DFT results

Within hybrid DFT (HSE06), hexagonal close-packed zirconium (shear strain of +1.5% between the [11-20] and [0001] directions) is found to have a mean density of states in a window of roughly ±0.2 eV centred on EF of 0.604 states/eV per atom and a Fermi-surface average of vF of 4.812 10⁵ m/s.
Rh4TiAl5 (P4/mmm) (on the lattice of Rh4CuAl5) was studied in revTPSS, where its mean density of states in a window of roughly ±0.2 eV centred on EF equals 0.301 states/eV per atom.